Simulation summary

Cd2Zn3S3Se2 in R3m, #160; DFT (PBEsol); lattice constant a: 3.993 Å; lattice constant c: 49.25 Å; density: 4.945 g/cm³; mean distance to the nearest neighbour: 2.377 Å; shortest distance between two atoms: 2.308 Å
K2WBrCl5 in I4mm; DFT (PBEsol) (remark: doubtful: it includes the strain energy of another functional's geometry); energy of mixing from K2WCl6 and K2WBr6 in the Fm-3m structure: 3.157 meV/atom
HfZr3C4 in Pm-3m, neutral Zr vacancy, 32-atom cell; DFT (PBEsol); density of states within about 0.4 eV of the Fermi level: 0.259 states/eV per atom
(010)-oriented WPSb surface in Cmc21, #36, 12.1 Å thick; DFT (PBEsol) (remark: doubtful); density of states within about 0.2 eV of the Fermi level: 0.363 states/eV per atom
(11-20)-oriented Cd4ZnTe5 surface in R3m, #160, 9.1 Å thick; optB88-vdW; electron affinity: 3.85 eV
Zn3SeTe2 in Cm, #8; DFT (PBE); energy of formation: -0.54 eV per atom
CaHfO2F2 in R3m, #160; DFT-LDA; lattice constant a: 3.657 Å; lattice constant c: 18.04 Å; density: 6.877 g/cm³; mean distance to the nearest neighbour: 2.123 Å; shortest distance between two atoms: 1.948 Å
(110)-oriented Mn2CuAl surface in Pmmm, #47, 6.4 Å thick; DFT (PBEsol); mean distance to the nearest neighbour: 2.556 Å; distance between the film's outermost nuclei: 4.587 Å; shortest distance between two atoms: 2.518 Å
LaIn2Ga4 in Cmm2, #35; DFT-LDA (remark: doubtful: it includes the strain energy of another functional's geometry); energy of mixing from LaIn6 and LaGa6 in the P4/nbm structure: 33.30 meV/atom
palladium diselenide (PdSe2) in Pa-3, #205, (110) facet, 4.5 Å thick; DFT (PBEsol); mean distance to the nearest neighbour: 2.378 Å; distance between the film's outermost nuclei: 4.667 Å; shortest distance between two atoms: 2.318 Å
AuCu3-type LaPd3, neutral La vacancy (V_{La}), supercell of 32 atoms, under palladium-rich conditions; r2SCAN meta-GGA (remark: doubtful); defect formation energy: 1.94 eV
4H-Ag in P63/mmc, (0001) surface, 4.8 Å film; PET-OMAD-S (machine-learned potential); surface energy: 0.97 J/m² [measured: Ag (Fm-3m): mean surface energy = 1.13 J/m² (solid-vapor)]
FeAlF5 in Immm, (100) surface, 5.4 Å film; vdW-DF-C09; net moment: 0.57 μB per atom
Mg2SnSiN4 in I-4; HSE06@PBE; computed widest gap near the Fermi level: 3.546 eV; computed gap between filled and empty levels: 3.546 eV
InGa4Sb5 in R3m, (11-20) surface, 6.6 Å film; DFT (PBEsol) (remark: doubtful); work function: 4.60 eV
Ta, (001) film, about 10 Å thick, with W for the outermost Ta; optB86b-vdW; work function: 4.28 eV
anti-Th3P4-type La4Bi3; PBEsol+D3(BJ) (remark: doubtful); density of states within about 0.4 eV of the Fermi level: 1.019 states/eV per atom
diamond-cubic germanium in Fd-3m, #227, substitutional As impurity (As_{Ge}), 6.25% As doping; GFN1-xTB (tight binding); density of states within about 0.4 eV of the Fermi level: 0.226 states/eV per atom
rutile (titanium dioxide), neutral O vacancy (V_{O}), supercell of 48 atoms, under oxygen-rich conditions; r2SCAN meta-GGA; defect formation energy: 5.05 eV
t-tellurium, neutral lattice vacancy (V_{Te}), 27-atom simulation cell, with respect to the elemental phases; DFT (PBE) (remark: doubtful: it includes the strain energy of another functional's geometry); defect formation energy: 0.98 eV [measured: Te (P3121): vacancy formation energy = 0.8 eV (single crystal, approximate, from quenched-in acceptor concentration attributed to vacancies, quenching)]
Nb2AlC MAX phase in P63/mmc, neutral C vacancy, 32-atom cell; DFT (PBEsol); density of states within about 0.4 eV of the Fermi level: 0.431 states/eV per atom
ScGe2SbS5 in P3m1; optB88-vdW (remark: doubtful); mean electron mass: 0.84 electron masses
Cd2V2O7 in C2/m, F substituting for O (site 1 of 3), 1 in 21; DFT (PBE); lattice constant a: 6.903 Å; lattice constant b: 9.292 Å; lattice constant c: 5.133 Å; mean distance from the doped site to its 2 nearest neighbours: 1.971 Å; change in volume per atom: -0.143 %
Ge3Si5 in R3m, #160, neutral antisite Si on the Ge sublattice (Si_{Ge}) (site 3 of 3), supercell of 32 atoms, under silicon-rich conditions; PET-MAD-S 1.6 (machine-learned potential); defect formation energy: -0.01 eV
(001)-oriented orthorhombic barium chloride surface, 9.4 Å thick; r2SCAN meta-GGA; computed smallest direct gap: 6.006 eV
V2N in I41/amd, (110) surface, 4.2 Å film; PET-OMat-S (machine-learned potential); surface energy: 2.68 J/m²
LiLaBi2 in P4/nmm, #129; PBEsol+D3(BJ) (remark: doubtful: it includes the strain energy of another functional's geometry); energy of formation: -0.83 eV per atom
Ge11Si in P1, #1, substitutional Sb impurity at the Ge site (Sb_{Ge}) (site 7 of 11), 1/22 substitution; r2SCAN+rVV10 (remark: doubtful: it includes the strain energy of another functional's geometry); substitution energy: 0.79 eV
Sc2ZnAl in Fm-3m, (110) surface, 4.7 Å film; BLYP (remark: doubtful: it includes the strain energy of another functional's geometry); surface energy: 1.14 J/m²
NbTiO4 in Cmmm, #65; r2SCAN meta-GGA (remark: doubtful: the average over energy may be far from the value at the Fermi level itself, and can even change the other way); density of states within about 0.4 eV of the Fermi level: 0.454 states/eV per atom
SiGe in Cm, #8, neutral antisite Ge on the Si sublattice (Ge_{Si}) (site 4 of 5), supercell of 30 atoms, under germanium-rich conditions; DFT-LDA (remark: doubtful: it includes the strain energy of another functional's geometry); defect formation energy: -0.02 eV
(100)-oriented TiSi2-type titanium digermanide surface, 4.9 Å thick; r2SCAN+D3(BJ)-ATM; work function: 4.71 eV